DFT results

MACE-MPA-0 (machine-learned potential) gives beryllium zinc oxide (Be3ZnO4) (space group Amm2, No. 38) a lowest optical-branch frequency at the BZ center (negative for an imaginary mode) of 106.1 cm⁻¹.
GGA-PBEsol gives wurtzite magnesium oxide a lowest optical-branch frequency at the BZ center (negative for an imaginary mode) of 191.8 cm⁻¹.